ScInCr2O8 in P-3m1
functional: r²SCAN
harmonic average of the effective mass of holes over crystal directions: 1.201 m_0
median optical excitation energy: 4.470 eV

BaSi2 in P4_332
functional: HSE06
theoretical largest E_g near the Fermi energy: 0.422 eV
theoretical energy gap between occupied and unoccupied states: 0.422 eV
measured: BaSi2 (orthorhombic, BaSi2 type, Pnma): band gap = 1.3 eV (300 K, indirect; one of two listed values)

NbVMo2 in Fm-3m, neutral vanadium-on-niobium antisite, 32-atom cell
functional: HSE06
N(E) within ~0.4 eV of E_F: 0.626 states/eV per atom

CrS2 in R3m, ultrathin sheet, 2 layers
functional: HSE06+D3
remark: doubtful
harmonic average of the effective mass of holes over crystal directions: 0.674 m_0

YPd2Sn in P6_3/mmc, Sn_Y^{×} center, 32-atom cell
functional: r²SCAN
N(E) within ~0.4 eV of E_F: 0.416 states/eV per atom

Bi3InTe6 in Cmc2_1
functional: LDA
theoretical largest E_g near the Fermi energy: 0.216 eV
theoretical energy gap between occupied and unoccupied states: 0.216 eV

W2IrPt in P4/mmm, neutral Pt-on-W antisite, 36-atom cell
functional: r²SCAN
average outward movement of the atoms coordinating the defect site: 0.031 angstrom
largest atomic shift in the host crystal: 0.042 angstrom

HfSeH2 in R3m
functional: GGA-PBEsol
atomic volume: 11.6 Å³ per atom